Calculated properties

We ran r2SCAN+rVV10 on glassy SiN₀.₄₂₉ (mass density 2.607 g cm⁻³) (remark: a learned potential made the glass) and found that its scalar pressure P is -0.4 GPa.

When glassy SiC₈.₀₉₁ (mass density 3.115 g cm⁻³) is calculated with r2SCAN+rVV10 (remark: a learned potential made the glass), the scalar pressure P is 5.8 GPa.

When amorphous B47N41H12 at 2.816 g/cm³ is calculated with r2SCAN+rVV10 (remark: a learned potential made the glass; the glass is under strong stress), the scalar pressure P is 10.3 GPa.

When glassy SiN₁.₂₂₂ (mass density 2.8 g cm⁻³) is calculated with r2SCAN+rVV10 (remark: a learned potential made the glass), the scalar pressure P is -9.3 GPa.

When glassy C:H (17 at.% H, mass density 1.867 g cm⁻³) is calculated with r2SCAN+rVV10 (remark: a learned potential made the glass), the scalar pressure P is -0.2 GPa.

We ran r2SCAN+rVV10 on glassy SiC₁.₅₁₅N₀.₅₁₅ (mass density 2.460 g cm⁻³) (remark: a learned potential made the glass) and found that its scalar pressure P is -3.6 GPa.

We ran r2SCAN+rVV10 on glassy boron-nitrogen (54 at.% B and 46 at.% N, mass density 2.151 g cm⁻³) (remark: a learned potential made the glass) and found that its scalar pressure P is -1.5 GPa.

When glassy Si₀.₂₇C₀.₇₃:H (26 at.% H, mass density 1.998 g cm⁻³) is calculated with r2SCAN+rVV10 (remark: a learned potential made the glass), the scalar pressure P is 0.1 GPa.

We ran r2SCAN+rVV10 on glassy Si₀.₆₀₉B₀.₃₉₁:H (13 at.% H, mass density 2.191 g cm⁻³) (remark: a learned potential made the glass) and found that its scalar pressure P is 0.1 GPa.

When glassy boron-carbon (54 at.% B and 46 at.% C, mass density 1.868 g cm⁻³) is calculated with r2SCAN+rVV10 (remark: a learned potential made the glass), the scalar pressure P is -4.1 GPa.

We ran r2SCAN+rVV10 on glassy B₀.₇₆₈C₀.₀₈₅N₀.₁₄₆:H (18 at.% H, mass density 1.759 g cm⁻³) (remark: a learned potential made the glass) and found that its scalar pressure P is -1.3 GPa.

When glassy SiN₀.₂₀₅ (mass density 2.543 g cm⁻³) is calculated with r2SCAN+rVV10 (remark: a learned potential made the glass), the scalar pressure P is 2.4 GPa.